[rVV10] Zr5P2Se4 (C2/m), neutral Se vacancy (3-fold site), 33-atom cell, from the pure elements: formation energy = 2.8 eV
[GGA-PBEsol] EuPt2 (Fd-3m): formation energy = -1.0 eV per atom
[MS0] ScHf3Pt2 intermetallic (Pmc21) (remark: doubtful: it includes the strain energy of another functional's geometry): formation energy = -0.9 eV per atom
[GGA-PBEsol] magnesium silicide Mg2Si (Pnma), (010) surface plane, slab thickness = 6.3 Å: density of states within about 0.2 eV of the Fermi level = 0.452 states/eV per atom
[PBEsol+U] barium cobalt fluoride BaCo2F6 (P-31m): calculated widest gap near the Fermi level = 3.172 eV, calculated gap between filled and empty levels = 3.172 eV
[r²SCAN] Sc8C2O (C2/m), (110) surface, 16.8 Å film: surface energy = 1.5 J/m²
[PET-OMat-S (machine-learned potential)] palladium telluride Pd2Te3 (C2/m): volume = 25 Å³ per atom
[HSE12] yttrium indium selenide YInSe3 (P21/m), (010) surface plane, slab thickness = 4.1 Å: electron affinity = 3.7 eV
[r²SCAN] Ta3Nb5As3P5 (P1): lattice constant a = 3.379 Å, lattice constant b = 6.246 Å, lattice constant c = 13.27 Å
[r²SCAN] TaNb3P4 (P1), neutral Nb vacancy (site 3 of 4), 32-atom cell: mean outward shift of the defect site's first shell of neighbours = -0.011 Å, largest shift of a host atom = 0.069 Å
[MACE-MPA-0 (machine-learned potential)] vanadium rhodium carbide V2RhC (R3m): volume = 12 Å³ per atom
[HSE] ZrAuGa intermetallic (P-6m2), (11-20) surface plane, slab thickness = 6.5 Å (remark: doubtful: it includes the strain energy of another functional's geometry): surface energy = 1.8 J/m²
[mBEEF] magnesium carbide Mg2C3 (C2/m), (100) surface plane, slab thickness = 14.0 Å: electron affinity = 3.1 eV
[LDA] Ca3Zn2Ga (P4/mmm), (110) surface, 5.1 Å film (remark: doubtful): density of states within about 0.2 eV of the Fermi level = 0.657 states/eV per atom
[GGA-PBEsol] HfNbCSn, (10-10)-cut slab, thickness ~8 Å, Ge replacing the outermost Sn atoms: density of states within about 0.2 eV of the Fermi level = 0.664 states/eV per atom
[GGA-PBEsol] Y2Se2Te (Immm) (remark: without LO-TO splitting): highest zone-center phonon frequency = 198 cm⁻¹
[r²SCAN] magnesium zinc sulfide MgZnS2 (P-4m2), Cl_S defect, substitution level 1/16: calculated widest gap near the Fermi level = 3.081 eV, calculated gap between filled and empty levels = 0.000 eV
[LDA] cobalt gallium germanide CoGaGe (P4/nmm): density of states within about 0.2 eV of the Fermi level = 0.605 states/eV per atom, largest spin moment on one atom = 0.000 μB, spin polarisation near the Fermi level = 12.77 %
[GGA-PBEsol] Tl2HgSe2 (P21/c), neutral Hg interstitial, 30-atom cell, from the pure elements: formation energy = 0.7 eV
[TM] Mg3IrCu2 intermetallic (P-3m1), (10-10) surface plane, slab thickness = 3.8 Å (remark: doubtful: it includes the strain energy of another functional's geometry): surface energy = 1.5 J/m²
[PET-OMAD-S (machine-learned potential)] Ba3Zn2Sn2Pb2 (Cm): shear modulus (Hill average) = 20.30 GPa, Young's modulus (Hill average) = 50.16 GPa, highest zone-centre vibration of the computed cell = 190.8 cm⁻¹, energy of mixing from Ba3Zn2Sn4 and Ba3Zn2Pb4 in the C2/m structure = 8.678 meV/atom, Poisson's ratio (Hill average) = 0.235, longitudinal speed of sound in a polycrystal = 2.947 km/s
[LAK] Zr3GeO8 (I-42m), Si_O defect (4-fold site), substitution level 1/16: calculated widest gap near the Fermi level = 1.367 eV, calculated gap between filled and empty levels = 1.367 eV
[GGA-PBEsol] francium rubidium bromide Fr4RbBr5 (Immm), (100) surface plane, slab thickness = 5.1 Å: electron affinity = 1.6 eV
[PET-MAD-S 1.6 (machine-learned potential)] francium niobium bromide Fr2NbBr6 (Fm-3m) (remark: without LO-TO splitting): highest zone-center phonon frequency = 219 cm⁻¹